formula, space group, functional, result
HfSnBr6, P-31c, r2SCAN+rVV10, m* of holes parallel to the (001) plane 2.3 m₀; hole effective mass along c 2.3 m₀
YMg2Au4Ga, R-3m, r2SCAN meta-GGA, "Ga 4p orbital occupancy per atom 2.8; gallium 4p band centre (filled states only, Fermi level at zero) -3.95 eV"
monoclinic ordered Hf1.5Zr0.5N, "C2/m, monoclinic", r2SCAN meta-GGA, dNN(Hf–N) 2.23 Å; dNN(Zr–N) 2.29 Å
hexagonal CGaMnMo, "P-6m2, hexagonal", r2SCAN meta-GGA, "Ga 4p orbital occupancy per atom 2.2; gallium 4p band centre (filled states only, Fermi level at zero) -3.91 eV; C 2p orbital occupancy per atom 3.2; carbon 2p band centre (filled states only, Fermi level at zero) -5.59 eV"
C1b MnPtSn, -, r2SCAN meta-GGA, "volume dependence of the magnetic moment, ∂ln m/∂ln V 0.35; bulk modulus 114 GPa"
tetragonal Al12Fe4Mg5Si6Y5, "P4/mmm, tetragonal", r2SCAN meta-GGA, total magnetic moment per atom 0.00 μB per atom
tetragonal AlNbO6V, "P4_2nm, tetragonal", r2SCAN+U, m* of holes parallel to the (001) plane 6.8 m₀; hole effective mass along c 5.5 m₀
Sm8CoGa3, P63mc, r2SCAN meta-GGA, K/μ 2.28; longitudinal sound velocity vL 3.25 km s⁻¹; S-wave velocity VS 1.71 km s⁻¹; average acoustic velocity 1.91 km s⁻¹; Debye temperature 191 K; minimum lattice thermal conductivity 0.42 W/(m K)
Sr3IrIn, Pmmn, r2SCAN meta-GGA, mean atomic volume 35.7 Å³ per atom
tetragonal Cu4TiZn5, "P4/mmm, tetragonal", r2SCAN meta-GGA, total magnetic moment per atom 0.00 μB per atom
Ti2Pt2Cu2ZnAl, P-4m2, r2SCAN meta-GGA, mean atomic volume 14.2 Å³ per atom
tetragonal AgCaF6Ru, "P4_2nm, tetragonal", r2SCAN meta-GGA, magnetic polarization J 0.086 T
cubic AgAu2In, "Fm-3m, cubic", r2SCAN meta-GGA, density of states at the Fermi level 0.26 per eV per atom
LiCoPaO4, Imma, HSE06 hybrid DFT, computed lowest direct bandgap 4.38 eV; computed band gap with SOC 4.22 eV
monoclinic Ba2PaSb3, "C2/m, monoclinic", r2SCAN+rVV10, Pa-site Vzz 1.94 ×10²¹ V/m²; protactinium electric field gradient (EFG) asymmetry parameter 0.39
C24H28LiN8S4Sm, I-4, r2SCAN+rVV10, average atomic basin volume of lithium from Bader analysis 3.9 Å^3; average atomic basin volume of samarium from Bader analysis 17.0 Å^3; average atomic basin volume of carbon from Bader analysis 9.1 Å^3; average atomic basin volume of nitrogen from Bader analysis 14.9 Å^3; average atomic basin volume of hydrogen from Bader analysis 6.3 Å^3; average atomic basin volume of sulfur from Bader analysis 29.6 Å^3
tetragonal Al4Au3Ca2Cu, "P-4m2, tetragonal", r2SCAN meta-GGA, average atomic basin volume of calcium from Bader analysis 14.1 Å^3; average atomic basin volume of copper from Bader analysis 21.0 Å^3; average atomic basin volume of gold from Bader analysis 35.6 Å^3; average atomic basin volume of aluminum from Bader analysis 9.9 Å^3
rhombohedral Ac3S8Tl3U, "R-3m, rhombohedral", r2SCAN+rVV10, distance to the convex hull 99 meV atom⁻¹; cohesive energy per atom 4.99 eV atom⁻¹; density 6.20 g/cm3; SOC-corrected formation energy -1.676 eV atom⁻¹
orthorhombic Sc3Zn8, "Immm, orthorhombic", r2SCAN meta-GGA, "Sc 3d orbital occupancy per atom 2.2; scandium 3d band centre (filled states only, Fermi level at zero) -1.68 eV; Zn 3d orbital occupancy per atom 10; zinc 3d band centre (filled states only, Fermi level at zero) -7.47 eV"
monoclinic K3S4U, "P2/c, monoclinic", r2SCAN+rVV10, magnitude of ms(U) with SOC 1.08 μB
monoclinic Bi2Pd3Sr2, "C2/m, monoclinic", r2SCAN+rVV10, bulk resistivity times mean free path along the axis where the product is largest 47.0 ×10⁻¹⁶ Ω m²
Tl2BaThI8, P2/m, r2SCAN+rVV10, dNN(Th–I) 3.03 Å; dNN(Tl–I) 3.30 Å; dNN(Ba–I) 3.35 Å
tetragonal AlGaRh4Sc2, "P4/mmm, tetragonal", r2SCAN meta-GGA, Sc 3d contribution to N(EF) in states per eV per Sc atom 0.13; Rh 4d contribution to N(EF) in states per eV per Rh atom 0.085; Ga 4s contribution to N(EF) in states per eV per Ga atom 0.002; Ga 4p contribution to N(EF) in states per eV per Ga atom 0.13; Al 3p contribution to N(EF) in states per eV per Al atom 0.12
trigonal BaGa2H2, "P-3m1, trigonal", r2SCAN meta-GGA, reflectivity at 450 nm 41 %; reflectivity at 550 nm 39 %; reflectivity at 633 nm 39 %; reflectivity at 650 nm 39 %